r2SCAN+rVV10 run on trigonal calcium indium nitride CaIn5N2 (P-3m1, no. 164), wavelength: 633, thickness: 10 finished: minimum plasma energy over polarizations = 0.53 eV, plasma frequency anisotropy ωp,mid/ωp,max along the principal axes = 1, reflectivity at 633 nm = 75 %, −ε1/ε2 at 633 nm = 1.34, CIELAB L* = 90, a* value = -1
r²SCAN run on NbSe3 (P21/m), wavelength: 633, thickness: 10 finished: minimum plasma energy over polarizations = 1.60 eV, plasma frequency anisotropy ωp,mid/ωp,max along the principal axes = 0.43, reflectivity at 633 nm = 41 %, −ε1/ε2 at 633 nm = 0.00, CIELAB L* = 66, a* value = 9
GGA-PBEsol run on tetragonal SrPo6Te2 (P4/nmm, no. 129), wavelength: 350, thickness: 10 finished: minimum plasma energy over polarizations = 0.34 eV, plasma frequency anisotropy ωp,mid/ωp,max along the principal axes = 1, reflectivity at 350 nm = 68 %, −ε1/ε2 at 350 nm = 2.00, CIELAB L* = 97, a* value = -2
GGA-PBEsol run on tetragonal Li-Sn compound LiSn2 (P4/mmm, no. 123), wavelength: 800, thickness: 10 finished: minimum plasma energy over polarizations = 6.75 eV, plasma frequency anisotropy ωp,mid/ωp,max along the principal axes = 1, reflectivity at 800 nm = 88 %, −ε1/ε2 at 800 nm = 1.80, CIELAB L* = 95, a* value = 0.00
GGA-PBEsol run on trigonal Li-Hf-Rh compound LiHf2Rh3 (P-3m1, no. 164), wavelength: 633, thickness: 10 finished: minimum plasma energy over polarizations = 4.15 eV, plasma frequency anisotropy ωp,mid/ωp,max along the principal axes = 1, reflectivity at 633 nm = 52 %, −ε1/ε2 at 633 nm = 0.07, CIELAB L* = 73, a* value = 5
GGA-PBEsol run on tetragonal magnesium platinum boride Mg2Pt2B (P4/mbm, no. 127), wavelength: 633, thickness: 10 finished: minimum plasma energy over polarizations = 4.49 eV, plasma frequency anisotropy ωp,mid/ωp,max along the principal axes = 0.64, reflectivity at 633 nm = 47 %, −ε1/ε2 at 633 nm = 0.00, CIELAB L* = 73, a* value = 2
GGA-PBEsol run on orthorhombic Mg3Pd3GeSb2 (Imm2, no. 44), wavelength: 633, thickness: 10 finished: minimum plasma energy over polarizations = 5.18 eV, energy width ΔE of the transparent range above the lowest plasmon resonance = 0.00 eV, reflectivity at 633 nm = 71 %, −ε1/ε2 at 633 nm = 1.92, CIELAB L* = 61, a* value = 48
r²SCAN run on hexagonal zirconium ruthenium antimonide Zr6RuSb2 (P-62m, no. 189), wavelength: 633, thickness: 10 finished: minimum plasma energy over polarizations = 2.01 eV, plasma frequency anisotropy ωp,mid/ωp,max along the principal axes = 0.46, reflectivity at 633 nm = 54 %, −ε1/ε2 at 633 nm = 0.00, CIELAB L* = 77, a* value = 0.00
r²SCAN run on hexagonal Hg-Cd compound Hg2Cd (P6/mmm, no. 191), wavelength: 633, thickness: 10 finished: minimum plasma energy over polarizations = 6.32 eV, reflectivity at 633 nm = 60 %, −ε1/ε2 at 633 nm = 0.12, CIELAB L* = 86, a* value = -4, yellowness (b*) = -4
GGA-PBEsol run on orthorhombic scandium aluminum silicide Sc2AlSi2 (Immm, no. 71), wavelength: 633, thickness: 10 finished: minimum plasma energy over polarizations = 3.01 eV, reflectivity at 633 nm = 54 %, −ε1/ε2 at 633 nm = 0.00, CIELAB L* = 77, a* value = 2, yellowness (b*) = 2
r²SCAN run on cubic radium tantalum oxide RaTaO3 (Pm-3m, no. 221) finished: minimum plasma energy over polarizations = 4.76 eV, solar absorptance of a flat surface = 35 %, daylight transmittance at a film thickness of 200 nm = 34 %
r²SCAN run on MgPdSn (F-43m) finished: minimum plasma energy over polarizations = 7.57 eV, solar absorptance of a flat surface = 20 %, −ε1/ε2 at 633 nm = 4.43, reflectivity at 633 nm = 89 %, daylight transmittance at a film thickness of 10 nm = 68 %
GGA-PBEsol run on orthorhombic magnesium indium telluride MgIn2Te3 (Immm, no. 71), wavelength: 1064, thickness: 10 finished: minimum plasma energy over polarizations = 3.72 eV, energy width ΔE of the transparent range above the lowest plasmon resonance = 0.00 eV, reflectivity at 1064 nm = 46 %, −ε1/ε2 at 1064 nm = 0.00, CIELAB L* = 74, a* value = -4
GGA-PBEsol run on tetragonal Li-Pd-Ga compound Li5Pd2Ga (P-4m2, no. 115), wavelength: 633, thickness: 10 finished: minimum plasma energy over polarizations = 4.86 eV, plasma frequency anisotropy ωp,mid/ωp,max along the principal axes = 1, reflectivity at 633 nm = 75 %, −ε1/ε2 at 633 nm = 1.43, CIELAB L* = 87, a* value = 3
GGA-PBEsol run on InWO3 (Pm-3m), wavelength: 633, thickness: 10 finished: minimum plasma energy over polarizations = 5.16 eV, plasma frequency anisotropy ωp,mid/ωp,max along the principal axes = 1, reflectivity at 633 nm = 34 %, −ε1/ε2 at 633 nm = 0.00, CIELAB L* = 59, a* value = 7
r2SCAN+rVV10 run on hexagonal cesium scandium iodide CsScI3 (P63/mmc, no. 194) finished: minimum plasma energy over polarizations = 0.85 eV, solar absorptance of a flat surface = 83 %, −ε1/ε2 at 633 nm = 0.00
r2SCAN+rVV10 run on Na4H2Cl (R-3m) finished: minimum plasma energy over polarizations = 0.08 eV, solar absorptance of a flat surface = 67 %, −ε1/ε2 at 633 nm = 0.00, reflectivity at 633 nm = 5 %
r2SCAN+rVV10 run on orthorhombic Rb-K-Hg compound RbK2Hg3 (Cmcm, no. 63) finished: minimum plasma energy over polarizations = 2.50 eV, solar absorptance of a flat surface = 43 %, −ε1/ε2 at 633 nm = 1.28, reflectivity at 633 nm = 68 %
r²SCAN run on NaW2O6 (Fm-3m) finished: minimum plasma energy over polarizations = 4.61 eV, solar absorptance of a flat surface = 41 %, −ε1/ε2 at 633 nm = 1.70, reflectivity at 633 nm = 59 %, daylight transmittance at a film thickness of 10 nm = 97 %, difference in %R between polarizations (λ = 633 nm) = 0 points
r²SCAN run on cubic Li-Ti-Ni compound LiTiNi2 (Fm-3m, no. 225), wavelength: 295, thickness: 10 finished: minimum plasma energy over polarizations = 5.85 eV, plasma frequency anisotropy ωp,mid/ωp,max along the principal axes = 1, reflectivity at 295 nm = 67 %, −ε1/ε2 at 295 nm = 0.97, CIELAB L* = 76, a* value = 1
GGA-PBEsol run on tetragonal Y2GeSbS2 (P-4m2, no. 115), wavelength: 633, thickness: 10 finished: minimum plasma energy over polarizations = 1.84 eV, reflectivity at 633 nm = 51 %, −ε1/ε2 at 633 nm = 0.00, CIELAB L* = 73, a* value = 0.00, yellowness (b*) = 8
r²SCAN run on hexagonal Ba-Sr-Ga compound BaSrGa4 (P6/mmm, no. 191) finished: minimum plasma energy over polarizations = 1.75 eV, solar absorptance of a flat surface = 53 %, −ε1/ε2 at 633 nm = 0.33, reflectivity at 633 nm = 51 %, daylight transmittance at a film thickness of 10 nm = 53 %, difference in %R between polarizations (λ = 633 nm) = 29 points
r2SCAN+rVV10 run on tetragonal barium gallium nitride BaGaN (P4/nmm, no. 129) finished: minimum plasma energy over polarizations = 1.33 eV, solar absorptance of a flat surface = 64 %, −ε1/ε2 at 633 nm = 0.00, reflectivity at 633 nm = 27 %
r2SCAN+rVV10 run on hexagonal mercury tantalum sulfide HgTaS2 (P63/mmc, no. 194) finished: minimum plasma energy over polarizations = 1.72 eV, solar absorptance of a flat surface = 59 %, −ε1/ε2 at 633 nm = 0.00, reflectivity at 633 nm = 26 %, daylight transmittance at a film thickness of 10 nm = 64 %, difference in %R between polarizations (λ = 633 nm) = 15 points
r2SCAN+rVV10 run on rhombohedral Cs2Ag3BH4 (R3m, no. 160) finished: minimum plasma energy over polarizations = 0.53 eV, solar absorptance of a flat surface = 66 %, −ε1/ε2 at 633 nm = 0.27, reflectivity at 633 nm = 41 %, daylight transmittance at a film thickness of 10 nm = 71 %, difference in %R between polarizations (λ = 633 nm) = 39 points
r²SCAN run on rhombohedral Hg2AuSbF6 (R-3, no. 148), wavelength: 633, thickness: 10 finished: minimum plasma energy over polarizations = 0.13 eV, energy width ΔE of the transparent range above the lowest plasmon resonance = 0.00 eV, reflectivity at 633 nm = 66 %, −ε1/ε2 at 633 nm = 7.85, CIELAB L* = 83, a* value = -4
r²SCAN run on tetragonal Mg-Pd-In compound Mg2PdIn2 (P4mm, no. 99), wavelength: 633, thickness: 10 finished: minimum plasma energy over polarizations = 5.39 eV, plasma frequency anisotropy ωp,mid/ωp,max along the principal axes = 1, reflectivity at 633 nm = 84 %, −ε1/ε2 at 633 nm = 1.71, CIELAB L* = 93, a* value = 0.00
GGA-PBEsol run on orthorhombic Ca-Cu-Zn compound CaCu3Zn2 (Cmmm, no. 65), wavelength: 800, thickness: 10 finished: minimum plasma energy over polarizations = 6.23 eV, plasma frequency anisotropy ωp,mid/ωp,max along the principal axes = 0.80, reflectivity at 800 nm = 88 %, −ε1/ε2 at 800 nm = 2.51, CIELAB L* = 89, a* value = 0.00
GGA-PBEsol run on cubic Mg-Ni-Pd compound Mg2NiPd (Fm-3m, no. 225), wavelength: 633, thickness: 10 finished: minimum plasma energy over polarizations = 6.62 eV, reflectivity at 633 nm = 66 %, −ε1/ε2 at 633 nm = 0.73, CIELAB L* = 82, a* value = 6, yellowness (b*) = 3
GGA-PBEsol run on cubic PtAsS (P213, no. 198), wavelength: 633, thickness: 200 finished: minimum plasma energy over polarizations = 3.38 eV, plasma frequency anisotropy ωp,mid/ωp,max along the principal axes = 1, reflectivity at 633 nm = 34 %, −ε1/ε2 at 633 nm = 0.00, CIELAB L* = 70, a* value = -6
r²SCAN run on monoclinic hafnium tantalum nitride Hf3TaN5 (Cm, no. 8), wavelength: 633, thickness: 10 finished: minimum plasma energy over polarizations = 3.70 eV, plasma frequency anisotropy ωp,mid/ωp,max along the principal axes = 0.71, energy width ΔE of the transparent range above the lowest plasmon resonance = 0.00 eV, reflectivity at 633 nm = 40 %, −ε1/ε2 at 633 nm = 0.00, CIELAB L* = 59
r²SCAN run on orthorhombic strontium calcium thallium nitride Sr3CaTl2N2 (Amm2, no. 38), wavelength: 830, thickness: 10 finished: minimum plasma energy over polarizations = 0.69 eV, reflectivity at 830 nm = 53 %, −ε1/ε2 at 830 nm = 0.00, CIELAB L* = 66, a* value = 9, yellowness (b*) = -2